First-principles data

We ran PBE0 on skutterudite CeFe₄P₁₂ and found that its spin moment of Ce is 0.82 μB.
We ran r²SCAN0 on CePt (space group Cmcm) and found that its spin moment of Ce is 1.06 μB.
When CeWO₄Cl (space group Pc) is calculated with HSE06, the spin moment of Ce is 0.95 μB.
We ran GGA-PBE on CePt₂ (space group Fd3̄m) and found that its spin moment of Ce is 0.78 μB.
We ran r²SCAN+D4 on CeNi₂Al₃ (space group P6/mmm) and found that its spin moment of Ce is 0.55 μB.
When Ce3Al (space group P63/mmc) is calculated with r²SCAN0, the spin moment of Ce is 1.24 μB.
We ran AM05 on CeB6 (space group Pm-3m) and found that its spin moment of Ce is 0.56 μB. As measured, it has an ordered moment of 0.7 μB (CaB6 type, for Ce, 1.3 K).
When CeVO4 (space group I41/amd) is calculated with r²SCAN+D3, the spin moment of Ce is 0.85 μB.
We ran LDA on CeCu₂Si₂ (space group I4/mmm) and found that its spin moment of Ce is 0.00 μB. As measured, it has an ordered moment of 0.1 μB (for Ce, spin-density wave, stoichiometric, approximate, neutron scattering).
When CeRu4P12 (space group Im-3) is calculated with revTPSS, the spin moment of Ce is 0.00 μB.
We ran LDA on Ce₃Ga₃Ge₂O₁₀S₃ (space group P6̄2c) and found that its spin moment of Ce is 0.88 μB.
We ran PBE0 on Ce₁₅B₈N₂₅ (space group R3̄c) and found that its spin moment of Ce is 0.93 μB.